DFT results

Within optB88-vdW//r2SCAN+rVV10, the reaction Hf(NMe2)4 → C8H23HfN4* + H* (by C-H scission; Hf(NMe2)4 = tetrakis(dimethylamido)hafnium) at a full inhibitor layer of (tert-butyl)(dimethylamino)dimethylsilane (bound by SiMe2(tBu)(NMe2) → SiC8H20N* + ½ H2; 2.0 per nm²) on bare W(110) surface (1.48 nm² cell) (remark: not checked against measurements; a product has no bond to the surface, and might desorb; the inhibitors move aside, over an unknown barrier) is found to have a ΔE_r for forming the adsorbed products from the non-interacting reactants of 1.20 eV.

Within rev-vdW-DF2//r2SCAN+rVV10, the reaction Hf(MeCp)2Me2 → C14H19Hf* + H* (by C-H scission; Hf(MeCp)2Me2 = dimethylbis(methylcyclopentadienyl)hafnium) at a full inhibitor layer of aniline (bound by aniline → C6H6N* + ½ H2; 1.9 per nm²) on bare Ru(0001) surface (1.57 nm² cell) (remark: not checked against measurements) is found to have an E_TS relative to the separated reactants of -0.30 eV, a reaction barrier from the adsorbed state of 0.53 eV, a change in transition-state energy due to the inhibitor (inhibited − uninhibited, most favorable site on each) of 1.80 eV and a ΔE_r for forming the adsorbed products from the non-interacting reactants of -1.02 eV.

H2 adsorbed on a full inhibitor layer of pyrrole (bound by pyrrole → C4H4N* + ½ H2; 3.9 per nm²) on bare TiN(100) (1.78 nm² cell) was studied in r2SCAN+rVV10 (remark: this method missed its lab check on layers' densities and losses; includes a rearrangement of the surface), where its adsorption energy for molecular (undissociated) adsorption, negative if favorable equals -0.15 eV.

Within ωB97M-V//r2SCAN+rVV10, the reaction Co(C5H5)* + H2 → CoH(C5H5)* + H* (with that H on an atom that held the fragment) on amorphous HfO2 carrying chemisorbed O-Co(C5H5)* (from CoCp2 + O-H*, CpH eliminated), 6.7 OH per nm² (1.19 nm² cell) (remark: not checked against measurements; one patch of a glass that a learned potential made; the precursor's own reaction is doubtful; the reference surface relaxed to a lower form) is found to have a reaction barrier from the adsorbed state of 0.95 eV, an E_TS relative to the separated reactants of 0.86 eV and an annealed-surface reaction energy, separated reactants to adsorbed products of 0.31 eV.

Within r2SCAN+rVV10, the reaction Cu(hfac)2 → Cu(hfac)* + hfac* (Cu(hfac)2 = bis(hexafluoroacetylacetonato)copper) at a full inhibitor layer of aniline (bound by aniline → C6H6N* + ½ H2; 5.4 per nm²) on bare Cu(111) surface (1.48 nm² cell) (remark: not checked against measurements; a lower path may exist; an inhibitor lifts off the surface, over an unknown barrier; from a constrained structure, not a true saddle; includes a rearrangement of the surface; the inhibitors move aside, over an unknown barrier) is found to have an E_TS relative to the separated reactants of 5.48 eV and a change in transition-state energy due to the inhibitor (inhibited − uninhibited, most favorable site on each) of 7.34 eV.

The reaction Ru(tmm)(CO)3 → Ru(tmm)(CO)2* + CO (Ru(tmm)(CO)3 = tricarbonyl(trimethylenemethane)ruthenium) at a full inhibitor layer of phenylphosphonic acid (bound by PhPO3H2 + OH* → PC6H6O3* + H2O; 3.4 per nm²), less one molecule per cell, on amorphous SiO2 surface bearing 4.1 OH groups per nm² (1.45 nm² cell) was studied in ωB97M-V//r2SCAN+rVV10 (remark: not checked against measurements; a higher saddle may lie on the way; from a constrained structure, not a true saddle; one patch of a glass that a learned potential made; the constraint may raise the top; the slab has a lower form), where its E_TS relative to the separated reactants equals 2.00 eV, its reaction barrier from the adsorbed state equals 2.88 eV and its change in transition-state energy due to the inhibitor (inhibited − uninhibited, most favorable site on each) equals 1.16 eV.